{"compound": "CoPtNi2Si5", "space_group": "P3m1", "method": "DFT (LDA)", "DOS within ~0.2 eV of EF [states/eV per atom]": 0.386}
{"compound": "RuIr3", "space_group": "P4/mmm", "system": "(110) surface, 7.6 Å film", "method": "DFT-PBEsol", "DOS within ~0.2 eV of EF [states/eV per atom]": 1.438}
{"compound": "AuY", "space_group": "Cmcm, #63", "system": "(100)-oriented surface, 9.2 Å thick layer", "method": "DFT (r2SCAN)", "DOS within ~0.2 eV of EF [states/eV per atom]": 0.603}
{"compound": "GaNi2Mg", "space_group": "P4/mmm, #123", "system": "(110)-oriented surface, 8.3 Å thick layer", "method": "hybrid DFT (HSE06)", "remark": "doubtful", "DOS within ~0.2 eV of EF [states/eV per atom]": 0.334}
{"compound": "CoFe4Mn2", "space_group": "R3m, #160", "method": "DFT (r2SCAN)", "DOS within ~0.2 eV of EF [states/eV per atom]": 0.681, "spin polarization around the Fermi energy [%]": -56.25, "maximum local spin moment [Bohr magnetons]": 3.564}
{"compound": "Ag2Mg5Ca", "space_group": "Immm, #71", "system": "(100)-oriented surface, 7.2 Å thick layer", "method": "rMS-RPBEl", "DOS within ~0.2 eV of EF [states/eV per atom]": 0.563}
{"compound": "La3Pt2CuIn3", "space_group": "P-62m", "system": "(10-10) surface, 13.3 Å film", "method": "hybrid DFT (HSE06)", "DOS within ~0.2 eV of EF [states/eV per atom]": 0.561}
{"compound": "FeMn2B2", "space_group": "P4/mbm, #127", "method": "hybrid DFT (HSE06)", "DOS within ~0.2 eV of EF [states/eV per atom]": 0.374, "spin polarization around the Fermi energy [%]": 24.02, "maximum local spin moment [Bohr magnetons]": 2.795}
{"compound": "InRh2P", "space_group": "Pmmn, #59", "system": "(100)-oriented surface, 3.5 Å thick layer", "method": "hybrid DFT (HSE06)", "remark": "doubtful", "DOS within ~0.2 eV of EF [states/eV per atom]": 0.258}
{"compound": "Zn2AuLa", "space_group": "Cmcm, #63", "method": "DFT (r2SCAN)", "DOS within ~0.2 eV of EF [states/eV per atom]": 0.590}
{"compound": "LaMg2As2", "system": "(10-11)-oriented slab, film thickness ~10 Å, plane indexed on the ordered lattice", "method": "WC", "DOS within ~0.2 eV of EF [states/eV per atom]": 0.461}
{"compound": "RhIn2", "space_group": "I4/mcm", "system": "(101) surface, 6.4 Å film", "method": "DFT-PBEsol", "remark": "doubtful: the cells may differ in a second way, such as a distortion that only some of them made, so their differences needn't come from the stated change", "DOS within ~0.2 eV of EF [states/eV per atom]": 0.586}